DFT results

## glassy Co$_{71}$B$_{23}$Ta$_{6}$
r²SCAN results
remark: a learned potential made the glass
harmonic heat capacity at 500 K: 0.424 J/g·K
harmonic heat capacity at 600 K: 0.432 J/g·K

## S$_{62}$Sb$_{38}$ glass
r²SCAN+rVV10 results
remark: a learned potential made the glass
harmonic heat capacity at 500 K: 0.366 J/g·K
harmonic heat capacity at 600 K: 0.369 J/g·K

## amorphous LaScO3
r²SCAN+rVV10 results
remark: a learned potential made the glass
harmonic heat capacity at 500 K: 0.496 J/g·K
harmonic heat capacity at 600 K: 0.508 J/g·K

## amorphous Si60Mg40 oxynitride with 51% N
r²SCAN+rVV10 results
remark: a learned potential made the glass
harmonic heat capacity at 100 K: 0.230 J/g·K
harmonic heat capacity at 150 K: 0.401 J/g·K
harmonic heat capacity at 200 K: 0.548 J/g·K
harmonic heat capacity at 250 K: 0.671 J/g·K
harmonic heat capacity at room temperature: 0.770 J/g·K
harmonic heat capacity at 400 K: 0.913 J/g·K

## glassy Co$_{69}$Fe$_{17}$Ta$_{14}$
r²SCAN results
remark: a learned potential made the glass; some cells are partly ordered
harmonic heat capacity at 500 K: 0.321 J/g·K
harmonic heat capacity at 600 K: 0.323 J/g·K

## amorphous Sb50As17Se33
r²SCAN+rVV10 results
remark: a learned potential made the glass
harmonic heat capacity at 100 K: 0.194 J/g·K
harmonic heat capacity at 150 K: 0.221 J/g·K
harmonic heat capacity at 200 K: 0.233 J/g·K
harmonic heat capacity at 250 K: 0.239 J/g·K
harmonic heat capacity at room temperature: 0.242 J/g·K
harmonic heat capacity at 400 K: 0.246 J/g·K

## amorphous Mo54B30Ti10W6
r²SCAN results
remark: a learned potential made the glass
harmonic heat capacity at 100 K: 0.154 J/g·K
harmonic heat capacity at 150 K: 0.212 J/g·K
harmonic heat capacity at 200 K: 0.250 J/g·K
harmonic heat capacity at 250 K: 0.276 J/g·K
harmonic heat capacity at room temperature: 0.293 J/g·K
harmonic heat capacity at 400 K: 0.315 J/g·K

## ZnO-SiO$_{2}$-SnO$_{2}$ glass (30 mol% SiO$_{2}$ and 14 mol% SnO$_{2}$, balance ZnO)
r²SCAN+rVV10 results
remark: a learned potential made the glass
harmonic heat capacity at 100 K: 0.227 J/g·K
harmonic heat capacity at 150 K: 0.329 J/g·K
harmonic heat capacity at 200 K: 0.407 J/g·K
harmonic heat capacity at 250 K: 0.468 J/g·K
harmonic heat capacity at room temperature: 0.516 J/g·K
harmonic heat capacity at 400 K: 0.581 J/g·K